Ti2VCo3 (P-3m1)
functional: r²SCAN
size of the V NMR quadrupolar coupling C_Q: 0.545 MHz
V NQR frequency ν_NQR (highest line): 0.117 MHz

ZnMnIn2O6 (R3)
functional: r2SCAN+U
size of the Mn NMR quadrupolar coupling C_Q: 0.446 MHz
Mn NQR frequency ν_NQR (highest line): 0.134 MHz

La2Rh3InGe4 (P-4m2)
functional: r²SCAN
size of the In NMR quadrupolar coupling C_Q: 78.1 MHz
In NQR frequency ν_NQR (highest line): 13.0 MHz

Sr2CaAg3Bi4 (P-4m2)
functional: r2SCAN+rVV10
size of the Ca NMR quadrupolar coupling C_Q: 0.842 MHz
Ca NQR frequency ν_NQR (highest line): 0.180 MHz

RbLiSnCl4 (P21/m)
functional: r2SCAN+rVV10
size of the Li NMR quadrupolar coupling C_Q: 0.091 MHz
Li NQR frequency ν_NQR (highest line): 0.047 MHz
principal EFG component V_zz at the Sn site: -9.13 ×10²¹ V/m²
asymmetry parameter of the electric field gradient at Sn: 0.68

MoRuB (Pnma)
functional: r²SCAN
size of the Ru NMR quadrupolar coupling C_Q: 97.3 MHz
Ru NQR frequency ν_NQR (highest line): 28.4 MHz
principal EFG component V_zz at the B site: 0.76 ×10²¹ V/m²
asymmetry parameter of the electric field gradient at B: 0.87
size of the B NMR quadrupolar coupling C_Q: 0.749 MHz
B NQR frequency ν_NQR (highest line): 0.419 MHz

pyroxene LiGe2VO6
functional: r2SCAN+U
size of the V NMR quadrupolar coupling C_Q: 9.73 MHz
V NQR frequency ν_NQR (highest line): 2.08 MHz

LaMgRu (C2/m)
functional: r²SCAN
size of the Mg NMR quadrupolar coupling C_Q: 6.40 MHz
Mg NQR frequency ν_NQR (highest line): 1.90 MHz
principal EFG component V_zz at the Ru site: 12.9 ×10²¹ V/m²
asymmetry parameter of the electric field gradient at Ru: 0.11
size of the Ru NMR quadrupolar coupling C_Q: 143 MHz
Ru NQR frequency ν_NQR (highest line): 42.9 MHz

BaZrV2O8 (C2/m)
functional: r²SCAN
size of the Zr NMR quadrupolar coupling C_Q: 20.7 MHz
Zr NQR frequency ν_NQR (highest line): 5.71 MHz
principal EFG component V_zz at the V site: 1.60 ×10²¹ V/m²
asymmetry parameter of the electric field gradient at V: 0.95
size of the V NMR quadrupolar coupling C_Q: 2.01 MHz
V NQR frequency ν_NQR (highest line): 0.388 MHz

KNa2FeO3 (Pnma)
functional: r2SCAN+U
size of the Na NMR quadrupolar coupling C_Q: 3.06 MHz
Na NQR frequency ν_NQR (highest line): 1.59 MHz
principal EFG component V_zz at the Fe site: -6.89 ×10²¹ V/m²
asymmetry parameter of the electric field gradient at Fe: 0.10

CaCu4P2 (P42/mnm)
functional: r²SCAN
size of the Cu NMR quadrupolar coupling C_Q: 8.48 MHz
Cu NQR frequency ν_NQR (highest line): 4.34 MHz
principal EFG component V_zz at the P site: -5.64 ×10²¹ V/m²
asymmetry parameter of the electric field gradient at P: 0.57

ScZrFeRh (P4mm)
functional: r²SCAN
size of the Zr NMR quadrupolar coupling C_Q: 1.72 MHz
Zr NQR frequency ν_NQR (highest line): 0.480 MHz
principal EFG component V_zz at the Fe site: 1.38 ×10²¹ V/m²
asymmetry parameter of the electric field gradient at Fe: 0.23
principal EFG component V_zz at the Rh site: 1.57 ×10²¹ V/m²
asymmetry parameter of the electric field gradient at Rh: 0.53